DFT results

compound	system	theory	remark	length of the shortest copper–copper bond [Å]	longest Cu-Cu bond distance [Å]	r(Cu_surf–C_ads) [Å]	r(Cu_surf–Co_ads) [Å]
bare Cu(111)	surface Cu atom (bonded to 9 Cu, and to C and Co of the adsorbate; 0.1 Å above the adsorbate-free surface's top heavy atom; one of 6 alike) beside reacted Co2(CO)8 (split into 2 × C4CoO4 (on Cu)), coverage 1.14 per nm²	r2SCAN+rVV10	other products may be lower	2.50	2.58	2.11	2.55